orthorhombic zinc metastannate (space group Pnma) / LDA (remark: doubtful: it includes the strain energy of another functional's geometry) / formation energy: -1.86 eV/atom
rhombohedral pentacopper silicide (space group R32) / HSE / formation energy: -0.05 eV/atom
tetragonal NiRhPt4Al6 (space group I4/mmm) / GGA-PBEsol / formation energy: -0.90 eV/atom
Fe2B (space group C2/m) / SevenNet-0 (machine-learned potential) / formation energy: -0.34 eV/atom [observed: Fe2B (I4/mcm): formation enthalpy -71 kJ/mol]